Bi2S2Se in R-3m | N12-SX (remark: doubtful) | harmonic mean of the directional hole effective masses 0.627 m_e
Mn2Fe3Pt2Ni3 in P4mm, (110) surface, 5.5 Å film | hybrid DFT (HSE06) (remark: not the ground state) | highest spin moment of any atom 4.584 μB
CaTi2Ir2 in I4/mmm, (100) surface, 8.4 Å film | r²SCAN+SOC | workfunction 3.54 eV
BeCdSeTe3Zn2 in Cm | PET-OMAD-S (machine-learned potential) | heat of formation -0.40 eV atom⁻¹
CaGaIr2Y in C2, neutral iridium vacancy (V(Ir)), 35-site supercell | optPBE-vdW | electronic DOS in a window of about ±0.4 eV centered on the Fermi energy 0.521 states/eV per atom
B2CsO6Ta in Pmn21, substitutional rhenium impurity at the tantalum site (Re(Ta)), on 1 of 4 sublattice sites | hybrid DFT (HSE06) (remark: doubtful: it includes the strain energy of another functional's geometry) | ΔE_sub 6.35 eV
(100) AgBaNaSe4Sn surface in I-4, film thickness 11.1 Å | N12-SX (remark: doubtful: it includes the strain energy of another functional's geometry) | surface energy σ 0.20 J/m²
InTi3 in Pm-3n, neutral titanium-on-indium antisite (Ti(In)), 32-site supercell | DFT (LDA) | electronic DOS in a window of about ±0.4 eV centered on the Fermi energy 1.419 states/eV per atom